Relaxed structures from a DFT study of Ir on Ge's site in Ge4Se3S (P-1)

They can include metastable forms and reference structures, such as a clean host or a free molecule. Learned potentials proposed many of the starting structures, and made any amorphous part.

A periodic cell (Ge31IrS8Se24, charge +3), relaxed in DD-RSH-CAM:
64
Lattice="-11.7588 0.0165 -0.0215 3.5389 -2.9523 -10.8487 -3.7098 -11.5476 0.0072" pbc="T T T"
Ge -11.807 -13.348 -9.608
Ge -5.853 -13.43 -9.517
Ge -9.351 -10.514 -9.492
Ge -3.466 -10.539 -9.481
Ge -6.953 -7.71 -9.55
Ge -1.109 -7.643 -9.529
Ge -4.408 -4.835 -9.365
Ge 1.323 -4.738 -9.416
Se -0.117 -10.864 -9.26
Se -9.482 -7.99 -9.261
Se -3.603 -8 -9.289
Se -2.534 -13.776 -9.222
Se -5.963 -10.912 -9.199
Se -6.975 -5.171 -9.235
Se -1.167 -5.119 -9.208
Se -8.331 -13.822 -9.148
S -8.913 -10.871 -7.117
S -3.013 -10.904 -7.12
S -9.976 -5.087 -7.117
Se -7.625 -2.174 -7.13
Se -6.528 -7.973 -7.032
Se -0.68 -8.003 -7.009
S -4.042 -5.167 -7.015
Se -1.657 -2.268 -6.963
Ge -0.623 -10.557 -6.762
Ge -7.598 -4.692 -6.76
Ge -2.852 -13.29 -6.722
Ge -8.865 -13.244 -6.721
Ge -6.526 -10.501 -6.711
Ge -3.991 -7.615 -6.745
Ge -9.907 -7.522 -6.746
Ge -1.655 -4.824 -6.681
Ge -2.874 -1.408 -4.453
Ge -1.839 -7.039 -4.262
Ge -5.421 -4.023 -4.257
Ge -7.943 -6.883 -4.242
Ge -4.212 -9.897 -4.105
Ge -10.401 -9.54 -4.114
Ge 0.346 -3.806 -4.077
Se -10.712 -12.095 -3.955
S -7.981 -9.28 -3.867
Se -5.427 -6.535 -3.851
Se -11.213 -6.391 -3.871
S -9.134 -3.075 -3.854
S -3.034 -3.705 -3.798
Ir -13.167 -12.278 -3.741
S -1.833 -9.894 -3.6
Se -3.987 -12.352 -3.523
Se -3.723 -0.665 -1.943
Se -6.07 -3.468 -1.773
Se -4.934 -9.421 -1.687
Se -2.434 -6.617 -1.738
Se -8.372 -6.283 -1.734
Ge -7.469 -9.722 -1.551
Se -10.699 -9.286 -1.558
Ge -8.563 -3.763 -1.585
Ge -6.161 -0.982 -1.612
Se -11.834 -3.667 -1.541
Ge -4.958 -6.903 -1.363
Ge -2.6 -4.088 -1.375
Se -9.34 -0.705 -1.408
Ge -10.834 -6.728 -1.326
Ge -13.172 -9.699 -1.172
Ge -11.811 -1.234 -0.844

A periodic cell (Ge31IrS8Se24, charge -1, net moment 2 μB), relaxed in DD-RSH-CAM:
64
Lattice="-11.7588 0.0165 -0.0215 3.5389 -2.9523 -10.8487 -3.7098 -11.5476 0.0072" pbc="T T T"
Ge -6.979 -7.666 -9.516
Ge -5.862 -13.477 -9.443
Ge -11.849 -13.365 -9.41
Ge -9.389 -10.623 -9.365
Ge -1.039 -7.65 -9.4
Ge -4.525 -4.828 -9.407
Ge 1.337 -4.673 -9.375
Ge -3.376 -10.597 -9.334
Se -8.416 -13.839 -9.238
Se -5.922 -10.917 -9.234
Se -9.47 -8.074 -9.192
Se -3.555 -8.04 -9.198
Se -7.054 -5.129 -9.205
Se -1.174 -5.089 -9.204
Se -2.499 -13.75 -8.823
Se -0.099 -10.944 -8.793
S -9.953 -5.187 -7.061
S -4.084 -5.162 -7.054
S -8.764 -10.981 -7.05
Se -6.515 -8.016 -7.029
Se -1.85 -2.194 -6.959
S -3.098 -10.824 -6.903
Se -0.686 -7.94 -6.913
Se -7.538 -2.307 -6.936
Ge -6.402 -10.566 -6.752
Ge -9.96 -7.582 -6.686
Ge -4.002 -7.559 -6.721
Ge -7.585 -4.874 -6.672
Ge -1.701 -4.708 -6.712
Ge -4.907 -1.841 -6.713
Ge -2.825 -13.118 -6.215
Ge -12.552 -10.698 -6.248
Ir -8.701 -1.34 -4.98
Ge -11.204 -3.993 -4.258
Ge -10.154 -9.803 -4.208
Ge -2.069 -6.825 -4.178
Ge -6.987 -12.644 -4.114
Ge -4.48 -9.627 -4.109
Ge -7.93 -6.906 -4.149
Ge -5.484 -3.923 -4.101
Se -10.076 -12.328 -3.979
S -8.848 -3.653 -4.015
Se -4.465 -12.188 -3.898
S -2.072 -9.224 -3.867
Se -11.288 -6.508 -3.866
S -7.816 -9.319 -3.787
Se -5.416 -6.477 -3.812
S -3.12 -3.501 -3.763
Se -9.37 -0.722 -2.604
Se -11.806 -3.559 -1.775
Ge -13.273 -9.92 -1.668
Se -10.775 -9.397 -1.742
Se -8.396 -6.413 -1.658
Se -4.902 -9.328 -1.58
Se -2.496 -6.408 -1.643
Ge -8.553 -3.835 -1.617
Se -6.005 -3.565 -1.638
Ge 0.073 -1.038 -1.58
Se -3.622 -0.628 -1.619
Ge -7.439 -9.644 -1.406
Ge -10.88 -6.859 -1.365
Ge -2.582 -3.865 -1.414
Ge -6.167 -1.021 -1.442
Ge -4.995 -6.787 -1.315
